Computed values

ZrMoSi in Pnma, #62, (001) slab, film thickness 16.3 Å | DFT (PBEsol) | work function 4.16 eV
Mo4Cr5 in I4/mmm | SCAN | density of states within about 0.4 eV of the Fermi level 0.719 states/eV per atom